Computed values

| crystal | case | method | remark | result |
|---|---|---|---|---|
| a-Ga-Zn-O (cation ratio Ga:Zn = 1:5) | Zn atom (bonded to 5 O; 3.60 Å from the defect) at an O vacancy holding one H (charge +1; as H on metal; the missing O was bonded to 4 Zn; nearest metals Zn at 1.9 Å, Zn at 2.0 Å, Zn at 2.0 Å, Zn at 2.4 Å and Zn at 3.1 Å) | HSE06 on r²SCAN geometries | such values missed their lab check; a learned potential made the glass | ⁶⁷Zn NMR quadrupolar coupling parameter C_Q 18.4 MHz |
| a-Ga-Zn-O (cation ratio Ga:Zn = 1:2) | Zn atom (bonded to 4 O at 1.92 to 2.10 Å) (the lower in coupling of 2 such), quenched structure 6, no defects | HSE06 on r²SCAN geometries | such values missed their lab check; a learned potential made the glass | ⁶⁷Zn NMR quadrupolar coupling parameter C_Q -12.5 MHz |
| a-In-Zn-O (cation ratio In:Zn = 1:2) | Zn atom (bonded to 4 O; to 5 O without the defect; 3.81 Å from the defect) at an O vacancy holding one H (charge +1; as H on metal; the missing O was bonded to 3 In and 2 Zn; nearest metals Zn at 1.9 Å, In at 2.1 Å, In at 2.5 Å, In at 2.7 Å and Zn at 2.7 Å) | r²SCAN | such values missed their lab check; a learned potential made the glass | ⁶⁷Zn NMR quadrupolar coupling parameter C_Q 22.4 MHz; asymmetry parameter of the nuclear quadrupole interaction 0.59 |
| amorphous In-Zn oxide (In:Zn = 1:3) | Zn atom (bonded to 4 O; 3.97 Å from the defect) at interstitial H (charge -1; as H on metal; nearest metals Zn at 1.6 Å, Zn at 1.7 Å, Zn at 2.7 Å, In at 2.9 Å and Zn at 3.2 Å) | LAK on r²SCAN geometries | such values missed their lab check; a learned potential made the glass; usually not the lowest form at this charge; includes a lasting rearrangement of the glass | ⁶⁷Zn NMR quadrupolar coupling parameter C_Q 15.2 MHz |
| amorphous In-Ga-Zn oxide (In:Ga:Zn = 2:1:3) | Zn atom (with a share of the trapped electrons; neighbours O at 2.01, 2.04 and 2.14 Å; nearest metal In at 2.67 Å; 4.14 Å from the defect) at an O vacancy holding one H (charge -1; as H on metal; the missing O was bonded to 3 In; nearest metals In at 2.1 Å, In at 2.6 Å, In at 2.6 Å, Ga at 2.6 Å and Ga at 3.1 Å) | HSE06 on r²SCAN geometries | such values missed their lab check; a learned potential made the glass; the structure isn't a minimum in HSE06; it may ionize in a larger cell; metals trap two of the electrons, and in HSE06 such forms are almost never as stable as charge +1; the sign means little, as η is near 1 | ⁶⁷Zn NMR quadrupolar coupling parameter C_Q 13.2 MHz; asymmetry parameter of the nuclear quadrupole interaction 0.99 |